Crystal; Method; Remark; Result
Σ75 (7-51)[11-2] symmetric tilt grain boundary in rock-salt TaC; DFT-r2SCAN; "a lower structure may exist; may depend on the cell's size"; "shortest C-C distance 1.40 Å; smallest C-Ta interatomic separation 2.06 Å; shortest Ta-Ta distance 2.75 Å"
Σ7 (41-50) twin boundary in WC-type WC; DFT-r2SCAN; -; "minimum C-C distance 1.47 Å; shortest C-W contact 2.13 Å; minimum W-W distance 2.41 Å"